Computed values

According to r2SCAN, Nb2TaNaK2O9 in Pm has an average bond length from K to its 12 closest atoms of 2.833 Å and an average bond length from Na to its 12 closest atoms of 2.820 Å.